Calculated properties

| crystal | symmetry | functional | magnetic moment per atom [μ_B/atom] |
|---|---|---|---|
| GeNbTe | P4/nmm | r²SCAN+rVV10 | 0.00 |
| MgMoSeO6 | P21212 | r²SCAN+rVV10 | 0.00 |
| BaZn2As2 | Pnma | HSE06+D3 | 0.00 |
| La3Bi2Te3 | P4/nmm, #129 | DFT-PBEsol | 0.00 |
| Ba6PtHf5O18 | R-3m | DFT-r2SCAN | 0.00 |
| CuCdAl3Sb4 | P-43m | r²SCAN+rVV10 | 0.00 |
| HgSe | P42/mnm | r²SCAN+D4 | 0.00 |
| LiVCl6 | R-3 | r²SCAN+rVV10 | 0.00 |